Calculated properties

Task: estimate the PET-OMAD-S (machine-learned potential) result for a (110)-oriented surface of B2 TiOs in Pm-3m, no. 221 (d_slab = 13.0 Å).
Answer: surface formation energy 2.90 J/m2

Task: estimate the DFT (PBE) result for an In substitutional on Sn (InSn) in ordered Sn0.25Si0.25Ge0.5 in P3m1, no. 156 (on 1 of 9 sublattice sites).
Answer: DOS within ~0.4 eV of E_F 0.130 states/eV per atom

Q: What does rVV10 give for Co3In2S2 in R-3m, no. 166 (remark: doubtful)?
A: The DOS within ~0.4 eV of E_F is 0.687 states/eV per atom.

Task: estimate the DFT-LDA result for a freestanding sheet of VOCl (vanadium(III) oxide chloride) in Pmmn, no. 59 (2-layer-thick film).
Answer: DOS within ~0.2 eV of E_F 0.896 states/eV per atom, spin polarization P close to the Fermi level 100 % and largest local spin magnetic moment μ_spin 1.481 μ_B

Task: estimate the DFT (PBE) result for B4SbP3 in P-43m, no. 215.
Answer: highest phonon frequency at q = 0 for the cell used in the calculation 780.1 1/cm and formation energy referenced to the F-43m phases of BP and BSb 121.5 meV per atom

Q: What does rigid-ion Morse (force field) give for TiSnO4 in Cmmm, no. 65?
A: The cell volume per atom is 11.2 Å3/atom.

Q: What does DFT (PBE) give for a neutral In-on-Ga antisite defect (InGa) in In2GaAlN4 in Pm, no. 6 (32-atom supercell, elemental reference states)?
A: The formation energy is 1.33 eV.

In the lab, Al (Fm-3m) shows a mean surface energy of 1.14 J/m² (in ultra high vacuum or helium).
Q: What does DFT (PBE) give for the (001) surface of Al in Fm-3m (12.1 Å film)?
A: The surface formation energy is 0.95 J/m2.